We ran GGA-PBE on KEuAu₂Al₂(010) surface (Cm) (t_film = 9.7 Å) and found that its calculated band-gap energy is 0.0 eV.
We ran GGA-PBEsol on the (110) surface of CdO (Fm-3m) (10.1 Å film) and found that its calculated band-gap energy is 0.0 eV. Measurements on bulk CdO (rock-salt, Fm-3m) find a band gap of 0.8 eV (298 K, indirect).
When CaMgGe(110) surface (F4̄3m) (t_film = 9.6 Å) is calculated with HSE06@PBE, the calculated band-gap energy is 1.1 eV.
When zincblende AlN(110) surface (t_film = 9.3 Å) is calculated with GGA-PBEsol, the calculated band-gap energy is 2.7 eV. In experiments on bulk AlN (zinc blende, F-43m), the band gap is 5.34 eV (indirect).